Simulation summary

1. Li5Tl2 (space group R-3m): DFT (PBEsol) resistivity at 300 K 18.4 μΩ cm